DFT results

1. WMo3Se8 (P-6m2): rev-vdW-DF2 reciprocal of the direction-averaged inverse hole effective mass 1.035 m_0
2. HfSiO4 (F-43m), (111)-plane biaxial strain: +1%: DFT (PBE) (remark: doubtful) reciprocal of the direction-averaged inverse hole effective mass 1.971 m_0
3. Ba2PbTiO6 (Fm-3m): DFT (PBEsol) (remark: doubtful) reciprocal of the direction-averaged inverse hole effective mass 1.161 m_0
4. InGaS2 (R3m): PBEsol+D3(BJ) reciprocal of the direction-averaged inverse hole effective mass 0.269 m_0
5. CaAgPO4 (Cmcm): DFT (PBEsol) reciprocal of the direction-averaged inverse hole effective mass 1.477 m_0
6. MoTe2, 2D sheet: DFT (PBEsol) reciprocal of the direction-averaged inverse hole effective mass 0.692 m_0, average in-plane Young's modulus of the sheet 87.67 N/m
7. HfGeO4 (I-4m2): DFT-LDA reciprocal of the direction-averaged inverse hole effective mass 3.711 m_0, Voigt–Reuss–Hill shear modulus 61.98 GPa, polycrystalline Young's modulus (Hill) 168.6 GPa, stiffness matrix element C11 356.0 GPa, stiffness matrix element C12 110.2 GPa
8. KLaSiS4 (P21/m), -1.5% uniaxial strain along [100], other dimensions held: BLYP+D3(BJ) (remark: doubtful) reciprocal of the direction-averaged inverse hole effective mass 0.720 m_0
9. In2SeS (Pm), (001)-plane biaxial strain: -1.2%: DFT-LDA reciprocal of the direction-averaged inverse hole effective mass 0.159 m_0
10. ScLuO3 (P-3m1): DFT (PBE) reciprocal of the direction-averaged inverse hole effective mass 0.879 m_0
11. LaY5Al2O12 (Cm), sheared by +2.25% between the [001] and [010] axes: DFT-LDA (remark: doubtful) reciprocal of the direction-averaged inverse hole effective mass 1.899 m_0
12. cubic BaTiO3 (Pm-3m), sheared by +0.75% between the [001] and [110] axes: DFT (PBEsol) (remark: doubtful) reciprocal of the direction-averaged inverse hole effective mass 1.085 m_0
13. W4SeS7 (Cm), (100)-plane biaxial strain: -3%: GFN1-xTB (tight binding) (remark: doubtful: it relaxed to a cell whose proportions differ from the given one's by over 8%) reciprocal of the direction-averaged inverse hole effective mass 1.051 m_0, energy relative to the unstrained structure 24.34 meV/atom, mean in-plane stress σ_∥ (positive = tensile) -7.928 GPa
14. Cd2MnSeTe2 (Imm2): DFT-LDA (remark: doubtful: the gap is so narrow that the bands may be inverted) reciprocal of the direction-averaged inverse hole effective mass 0.097 m_0
15. MgCd3S2Se2 (Cm): DFT (PBEsol) reciprocal of the direction-averaged inverse hole effective mass 0.278 m_0
16. SnSi7C8 (P3m1): r2SCAN meta-GGA reciprocal of the direction-averaged inverse hole effective mass 0.597 m_0
17. ZnBiAlS4 (I-4): DFT-LDA reciprocal of the direction-averaged inverse hole effective mass 0.824 m_0
18. NaLiB2F8 (Amm2), (010)-plane biaxial strain: +1%: PBE+D3(BJ) (remark: doubtful) reciprocal of the direction-averaged inverse hole effective mass 6.173 m_0
19. inverse spinel Zn2SnO4 (Imma): r2SCAN meta-GGA (remark: doubtful) reciprocal of the direction-averaged inverse hole effective mass 1.721 m_0
20. Pb2TiSnO6 (Pmm2): revPBE reciprocal of the direction-averaged inverse hole effective mass 0.625 m_0
21. GaScAl2O6 (R3), (11-20)-plane biaxial strain: -1.6%: DFT (PBE) reciprocal of the direction-averaged inverse hole effective mass 1.642 m_0, energy relative to the unstrained structure 6.062 meV/atom, mean in-plane stress σ_∥ (positive = tensile) -6.009 GPa
22. Be3MgS2Se2 (R3m): DFT (PBEsol) reciprocal of the direction-averaged inverse hole effective mass 0.560 m_0
23. Ca2TiSnO6 (P4/mmm): mBJ reciprocal of the direction-averaged inverse hole effective mass 1.422 m_0
24. PbZnTe2 (P-4m2): SCAN reciprocal of the direction-averaged inverse hole effective mass 0.395 m_0